Calculated properties

Q: What does r²SCAN+rVV10 and r²SCAN give for As₂Ca₂Mg (Cmc2₁, #36)?
A: The maximum longitudinal piezoelectric coefficient e33* is 0.52 C m⁻², the longitudinal piezoelectric d constant maximised over direction is 14.3 pC/N, the largest piezoelectric shear constant d is 20.1 pC/N, the hydrostatic charge coefficient dh (absolute value) is 4.9 pC/N, the longitudinal piezoelectric g constant maximised over direction is 98.8 mV m/N and the largest squared thickness coupling factor is 3.4 %.

Q: What does r²SCAN+rVV10 and r²SCAN give for InSe₃ (P1, #1)?
A: The wavenumber of the most intense infrared band is 159 cm-1, the maximum IR mode intensity is 84.5 km/mol, the summed IR intensity ΣI_IR is 513 km/mol and the frequency of the highest polar LO mode is 263 cm-1.